DFT results

According to DFT-LDA, the (001) surface of ZnO in Pnma (5.2 Å film) (remark: doubtful: it includes the strain energy of another functional's geometry) has a surface formation energy of 0.69 J/m2. At the r2SCAN meta-GGA level, the (010) CsRbO2Cl surface in Cm (9.7 Å film) (remark: doubtful: the reference from which the result counts may be unsound) shows a surface formation energy of 0.15 J/m2. At the r2SCAN+SOC level, the (110) ZrTaC surface in C2/m (9.1 Å film) shows a surface formation energy of 2.84 J/m2. According to HSE06 hybrid DFT, the (100) Fr5HF4 surface in I4/m (9.7 Å film) has a surface formation energy of 0.14 J/m2. At the DFT (PBEsol) level, the (010) SrMgSn surface in Pnma (7.3 Å film) shows a surface formation energy of 0.84 J/m2. At the DFT (PBEsol) level, the (010) CdHg2STe2 surface in Cmc21 (7.7 Å film) shows a surface formation energy of 0.20 J/m2. At the PET-OMat-S (machine-learned potential) level, the (10-10) surface of ZrCu2Ga in P63/mmc (10.8 Å film) shows a surface formation energy of 1.87 J/m2. At the DFT (PBEsol) level, the (001) YbPdZn surface in Pnma (15.6 Å film) shows a surface formation energy of 1.29 J/m2.